DFT results

crystal; symmetry; theory; result
PbCu₂(SeO₃)₃; #2; r2SCAN+U; "electrons per atom (filled shells, Se 4p) 2.1; band centre from the valence band top (filled shells, Se 4p) -4.91 eV; electrons per atom (filled shells, O 2p) 4.9; band centre from the valence band top (filled shells, O 2p) -2.96 eV"
NaFe₃O₅; #58; r2SCAN+U; "electrons per atom (filled shells, Fe 3d) 5.7; band centre from the valence band top (filled shells, Fe 3d) -6.22 eV; electrons per atom (filled shells, O 2p) 5.2; band centre from the valence band top (filled shells, O 2p) -3.46 eV"
Mg₃Ni₄Sn₂; #164; r²SCAN; "electrons per atom (filled shells, Ni 3d) 9.1; band centre from the Fermi level (filled shells, Ni 3d) -1.71 eV; electrons per atom (filled shells, Sn 5s) 1.5; band centre from the Fermi level (filled shells, Sn 5s) -8.37 eV; electrons per atom (filled shells, Sn 5p) 3.6; band centre from the Fermi level (filled shells, Sn 5p) -3.88 eV"
MgZrN2; Pnma; r²SCAN; "electrons per atom (filled shells, Zr 4d) 2.1; band centre from the valence band top (filled shells, Zr 4d) -3.02 eV; electrons per atom (filled shells, N 2p) 4.5; band centre from the valence band top (filled shells, N 2p) -2.41 eV"